DFT results

- titanium disilicide (Fddd, no. 70), C54 structure, axes b < a < c, in tension along [001], other stresses relaxed: r²SCAN (remark: past the first instability in r2SCAN) length of the most stretched Ti–Si bond at 25% tensile strain 2.989 Å